First-principles data

Task: estimate the LDA result for HfS2 (P63mc).
Answer: VRH shear modulus G 26.36 GPa, Hill Young's modulus E_H 66.46 GPa, energy difference ΔE with respect to the octahedral 1T phase 7.68 meV/atom and Poisson's ratio (Hill) 0.261